First-principles data

Within RPBE//rev-vdW-DF2, the reaction Cu(iPr-amd)* → Cu* + iPr-amd* on Al-terminated θ-CuAl2(001) precovered with 16.4 H per nm² (1.83 nm² cell, iPr-amd: N,N'-diisopropylacetamidinate) (remark: the surface itself rearranges; the layer rearranges into a higher form than its reference, and a lower one may exist; may include a further rebuilding of the surface; the barrier may be far too high, as the top wasn't joined to the reactant; no saddle, as the path falls straight to the products) is found to have an energy barrier of the proposed pathway from the adsorbed reactant of 1.94 eV. Within optB88-vdW//rev-vdW-DF2, MoO2I2* → MoO2I* + I* on Mo(321) precovered with 7.2 CH3/nm² (1.11 nm² surface supercell) (remark: the same calculation in rev-vdW-DF2 missed its lab check on clean surfaces' barriers; the layer rearranges into a higher form than its reference, and a lower one may exist; the search may have missed a lower arrangement of the layer; no saddle, and the path may rise further) is found to have an energy barrier of the proposed pathway from the adsorbed reactant of 0.80 eV and a peak energy of the proposed reaction pathway with respect to the gaseous reactant of -3.01 eV. the reaction Ni(tmeda)Cl* → NiCl* + tmeda* on Al-terminated NiAl(100) (tmeda: tetramethylethylenediamine) was studied in r2SCAN+rVV10//rev-vdW-DF2 (remark: the same calculation in rev-vdW-DF2 missed its lab check; no saddle was found on the path), where its energy barrier of the proposed pathway from the adsorbed reactant equals 0.63 eV.